Task: estimate the r2SCAN+U result for Ni2OF3 (Amm2).
Answer: total magnetic moment per atom 0.00 μB/atom

Task: estimate the r2SCAN+rVV10 result for La2NbReN6 (R3).
Answer: ρ 8.17 g/cc and cohesion energy 6.43 eV atom⁻¹

Q: What does DFT-r2SCAN give for Ba3HfRe2O9 (P4/mmm)?
A: The volume is 13.7 Å3/atom.

Task: estimate the r2SCAN+U+rVV10 result for WF4 (Fmmm).
Answer: formation energy -2.60 eV atom⁻¹

Task: estimate the DFT-r2SCAN result for Co2NiPd (P4/nmm).
Answer: formation energy 0.04 eV atom⁻¹

Q: What does r2SCAN+rVV10 give for α-NaFeO2-type potassium bismuth disulfide?
A: The total magnetic moment per atom is 0.00 μB/atom.

Q: What does r2SCAN+U+rVV10 give for Y7CoI12 (R-3)?
A: The volume is 36.3 Å3/atom.

Task: estimate the DFT-HSE06 result for glaserite-type thallium(I) molybdate.
Answer: calculated band-gap energy 4.07 eV

Task: estimate the DFT-r2SCAN result for Hf3VNi2Si4 (Cm).
Answer: largest atomic magnetic moment 1.28 μ_B, magnetisation μ0M 0.00 T, absolute spin polarisation at the Fermi level 0.0 % and magnetic energy difference ΔE = E_other − EFM (lowest-energy other order) -24.6 meV per magnetic atom

Q: What does DFT-r2SCAN give for CuNi4O8 (R-3m)?
A: The largest atomic magnetic moment is 1.38 μ_B, the magnetisation μ0M is 0.09 T and the absolute spin polarisation at the Fermi level is 84 %.

Q: What does DFT-r2SCAN give for sodium yttrium double carbonate (P-4m2)?
A: The calculated smallest direct band-gap energy Eg,dir is 6.07 eV.

Q: What does r2SCAN with independent particles and G0W0's gap give for BaZnAsF (P4/nmm) (gap: G0W0, wavelength: 808, thickness: 500)?
A: The polarization-dependent absorption edge shift is 0.60 eV, the abs. coeff. (808 nm) is 0.01 per μm, the photovoltaic efficiency limit for an absorber thickness of 500 nm is 4.5 % and the ε∞ (IPA) is 6.81.